First-principles data

Task: estimate the GGA-PBEsol result for Sc8N7 in Fm-3m.
Answer: shear modulus 146 GPa and Young's modulus 350 GPa